First-principles data

## monoclinic Sr2Ca2NiCo3 in Pm, #6, superlattice period 2 + 2
DFT-PBEsol results
average distance between Ca and its 7 nearest neighbours: 3.092 Å
average distance between Sr and its 7 nearest neighbours: 3.122 Å